r²SCAN with HSE06 band edges run on α-NbO₂, S_O, site 16f at 0.12 0.01 0.26, in the growth that favours it most (remark: further charges may be stable) finished: formation energy with Fermi level at valence band top (charge 0) = 2.30 eV
r²SCAN with HSE06 band edges run on CaF₄Sr [R-3m, no. 166], Srᵢ, in the growth that favours it most (remark: further charges may be stable) finished: formation energy with Fermi level at valence band top (charge +2) = -11.24 eV, formation energy with Fermi level at valence band top (charge +1) = -3.19 eV, formation energy with Fermi level at valence band top (charge 0) = 5.04 eV
r²SCAN with HSE06 band edges run on BaHI₃O₉ [P2₁/c, no. 14], Baᵢ, in equilibrium with the phases into which the crystal would decompose (remark: further charges may be stable) finished: formation energy with Fermi level at valence band top (charge +2) = -0.58 eV
r²SCAN with HSE06 band edges run on O₆Si₂Zr [C2/c, no. 15], Nb_Zr, in the growth that favours it most finished: formation energy with Fermi level at valence band top (charge +1) = -3.85 eV, formation energy with Fermi level at valence band top (charge 0) = 0.35 eV, formation energy with Fermi level at valence band top (charge -1) = 5.94 eV, formation energy with Fermi level at valence band top (charge -2) = 12.28 eV, formation energy with Fermi level at valence band top (charge -3) = 19.47 eV